Calculations on NaHg₂O₂Cl in No. 180 with r2SCAN meta-GGA yield a calculated least direct gap of 2.53 eV and a calculated band gap with spin-orbit coupling of 2.44 eV.
Calculations on CsNa₂CrS₄ in No. 121 with r2SCAN+rVV10 shifted to the HSE06 gap yield a refractive index at 589 nm (across c) of 2.52 and a refractive index at 589 nm (along c) of 2.24.
With r2SCAN meta-GGA, we obtain for Sc4Zn3Al in R-3m a reflectance (450 nm) of 48 %, a reflectance (550 nm) of 52 %, a reflectance (633 nm) of 55 % and a reflectance (650 nm) of 55 %.
With r2SCAN meta-GGA, we obtain for KCdZnF₆ in No. 149 a states at the Fermi level of 0.66 per eV per atom.
Calculations on Tl₅Nb₂Cl₁₂ in No. 12 with r2SCAN+rVV10 yield a nearest neighbours (Nb–Cl) of 2.37 Å and a nearest neighbours (Tl–Cl) of 2.92 Å.
Calculations on C2H12Cl2N8O10Sr in P-1 with r2SCAN+rVV10 yield an electron effective mass of 0.77 m_e.
With r2SCAN meta-GGA, we obtain for Ho2O2(SO4) in C2/c a mean Bader charge (Ho) of 2.23 e, a mean Bader charge (S) of 4.10 e and a mean Bader charge (O) of -1.43 e.
With r2SCAN+rVV10, we obtain for NaCaBiBr₆ in No. 163 a nearest neighbours (Bi–Br) of 2.87 Å, a nearest neighbours (Ca–Br) of 2.88 Å and a nearest neighbours (Na–Br) of 2.97 Å.
With r2SCAN meta-GGA, we obtain for 121Sb Mössbauer spectroscopy of Pd₁₃Sb₂ in No. 2 an isomer shift against InSb (Sb) of 1.81 mm/s, a quadrupole coupling (Sb) of -1.15 mm/s, a field gradient Vzz (Sb) of 2.63 ×10²¹ V/m² and a field gradient's asymmetry (Sb) of 0.12.
Calculations on 99Ru Mössbauer spectroscopy of SrMgRuGa₂ in No. 123 with r2SCAN meta-GGA yield an isomer shift against Ru metal (Ru) of -0.21 mm/s, a quadrupole coupling (Ru) of 0.26 mm/s, a field gradient Vzz (Ru) of 3.37 ×10²¹ V/m² and a field gradient's asymmetry (Ru) of 0.00.
Calculations on Sn3As2S6 in P-3 with r2SCAN+rVV10 yield an electrons per atom (filled shells, S 3p) of 4.5 and a band centre from the valence band top (filled shells, S 3p) of -4.06 eV.
Calculations on CaZn₂IrO₆ in No. 15 with r2SCAN meta-GGA yield a sizes of spin moments (with spin-orbit coupling, Ir) of 0.96 μB.